DFT results

the (110) AgPbSn surface (#69) (9.9 Å thick layer) was studied in LDA, where its calculated energy band gap equals 0.00 eV.